DFT results

We ran DFT-PBEsol on hexagonal Sn2InCo3 in P6/mmm and found that its crystal density is 8.87 g/cm^3, its energy relative to competing phases is 19 meV per atom and its density of states at the Fermi energy is 1.05 per eV per atom.
When trigonal Fe4MnTi in P3m1 is calculated with DFT (r2SCAN), the crystal density is 7.05 g/cm^3, the energy relative to competing phases is 101 meV per atom, the cohesion energy is 4.45 eV atom⁻¹ and the density of states at the Fermi energy is 0.84 per eV per atom.
We ran DFT (r2SCAN) on tetragonal Ir5Rh3 in P4/mmm and found that its crystal density is 18.79 g/cm^3, its energy relative to competing phases is 12 meV per atom, its cohesion energy is 6.51 eV atom⁻¹ and its density of states at the Fermi energy is 0.99 per eV per atom.
We ran DFT (r2SCAN) on cubic MoTi3N4 in Pm-3m and found that its crystal density is 6.37 g/cm^3, its energy relative to competing phases is 95 meV per atom, its cohesion energy is 6.35 eV atom⁻¹ and its density of states at the Fermi energy is 0.56 per eV per atom.
We ran r2SCAN+rVV10 on glaserite-type K3Na(SeO4)2 in P-3m1 and found that its crystal density is 3.29 g/cm^3, its energy relative to competing phases is -8 meV per atom and its cohesion energy is 3.88 eV atom⁻¹.
We ran DFT (r2SCAN) on monoclinic Ga2Mg3Se6 in C2 and found that its crystal density is 4.00 g/cm^3, its energy relative to competing phases is 30 meV per atom and its cohesion energy is 3.46 eV atom⁻¹.
We ran DFT (r2SCAN) on Zr2MoIn in Fm-3m and found that its crystal density is 8.03 g/cm^3, its energy relative to competing phases is 103 meV per atom, its cohesion energy is 5.04 eV atom⁻¹ and its density of states at the Fermi energy is 0.57 per eV per atom.
We ran DFT (r2SCAN) on hexagonal GaV3C2 in P6_3/mmc and found that its crystal density is 6.31 g/cm^3, its energy relative to competing phases is -4 meV per atom, its cohesion energy is 5.95 eV atom⁻¹ and its density of states at the Fermi energy is 0.57 per eV per atom.
When orthorhombic Bi2La2Ca in Pnma is calculated with DFT (r2SCAN), the crystal density is 6.70 g/cm^3, the energy relative to competing phases is 90 meV per atom, the cohesion energy is 3.90 eV atom⁻¹ and the density of states at the Fermi energy is 0.58 per eV per atom.
When tetragonal Co5Fe4 in I4/mmm is calculated with DFT (r2SCAN), the crystal density is 8.42 g/cm^3, the energy relative to competing phases is -2 meV per atom, the cohesion energy is 4.90 eV atom⁻¹ and the density of states at the Fermi energy is 0.33 per eV per atom.
When orthorhombic Al4CaSr in Imm2 is calculated with DFT-PBEsol, the crystal density is 2.80 g/cm^3, the energy relative to competing phases is 33 meV per atom and the density of states at the Fermi energy is 0.32 per eV per atom.
We ran DFT (r2SCAN) on tetragonal Cd8Ni4Na in I4/mmm and found that its crystal density is 8.32 g/cm^3, its energy relative to competing phases is 35 meV per atom, its cohesion energy is 2.20 eV atom⁻¹ and its density of states at the Fermi energy is 0.41 per eV per atom.
When tetragonal TiAlN2 in P4/mmm is calculated with DFT (r2SCAN), the crystal density is 4.74 g/cm^3, the energy relative to competing phases is 267 meV per atom, the cohesion energy is 5.98 eV atom⁻¹ and the density of states at the Fermi energy is 0.25 per eV per atom.
We ran DFT (r2SCAN) on orthorhombic Pd2V in Immm and found that its crystal density is 10.10 g/cm^3, its energy relative to competing phases is -49 meV per atom, its cohesion energy is 4.60 eV atom⁻¹ and its density of states at the Fermi energy is 0.63 per eV per atom.
We ran DFT (r2SCAN) on KBa3N in P63/mmc and found that its crystal density is 2.99 g/cm^3, its energy relative to competing phases is 30 meV per atom, its cohesion energy is 2.68 eV atom⁻¹ and its density of states at the Fermi energy is 0.69 per eV per atom.
We ran DFT (r2SCAN) on Hf4N3 in R3m and found that its crystal density is 13.55 g/cm^3, its energy relative to competing phases is 53 meV per atom, its cohesion energy is 7.33 eV atom⁻¹ and its density of states at the Fermi energy is 0.38 per eV per atom.
We ran DFT (r2SCAN) on tetragonal Ga2Mg6La in P4/mmm and found that its crystal density is 3.44 g/cm^3, its energy relative to competing phases is 4 meV per atom, its cohesion energy is 2.49 eV atom⁻¹ and its density of states at the Fermi energy is 0.35 per eV per atom.
We ran DFT (r2SCAN) on tetragonal Zr2Si in I4/mcm and found that its crystal density is 6.01 g/cm^3, its energy relative to competing phases is -46 meV per atom, its cohesion energy is 6.18 eV atom⁻¹ and its density of states at the Fermi energy is 0.44 per eV per atom. In experiments on it, the density is 5.99 g/cm³.
We ran DFT (r2SCAN) on cubic Sc2O in Fd-3m and found that its crystal density is 3.78 g/cm^3, its energy relative to competing phases is 83 meV per atom, its cohesion energy is 5.69 eV atom⁻¹ and its density of states at the Fermi energy is 0.55 per eV per atom.
When cubic NiCo3 in Pm-3m is calculated with DFT (r2SCAN), the crystal density is 9.14 g/cm^3, the energy relative to competing phases is 14 meV per atom, the cohesion energy is 4.72 eV atom⁻¹ and the density of states at the Fermi energy is 0.73 per eV per atom.
We ran DFT (r2SCAN) on orthorhombic ZnAs and found that its crystal density is 6.00 g/cm^3, its energy relative to competing phases is 23 meV per atom and its cohesion energy is 2.37 eV atom⁻¹.
We ran DFT (r2SCAN) on hexagonal Hf4AlN3 in P6_3/mmc and found that its crystal density is 11.94 g/cm^3, its energy relative to competing phases is 21 meV per atom, its cohesion energy is 6.97 eV atom⁻¹ and its density of states at the Fermi energy is 0.23 per eV per atom.
We ran DFT (r2SCAN) on trigonal NbTaMgBa3O9 in P3m1 and found that its crystal density is 6.89 g/cm^3, its energy relative to competing phases is 0 meV per atom and its cohesion energy is 6.45 eV atom⁻¹.
When orthorhombic GaAuCa in Pnma is calculated with DFT (r2SCAN), the crystal density is 8.01 g/cm^3, the energy relative to competing phases is 7 meV per atom, the cohesion energy is 3.55 eV atom⁻¹ and the density of states at the Fermi energy is 0.41 per eV per atom.